Simulation summary

At the PBE level, ordered Sn$_{0.5}$Si$_{0.25}$Ge$_{0.25}$O$_2$ (Pm, No. 6) shows a mean distance from Si to its 6 nearest neighbours of 1.862 Å and a mean distance from Ge to its 6 nearest neighbours of 1.943 Å.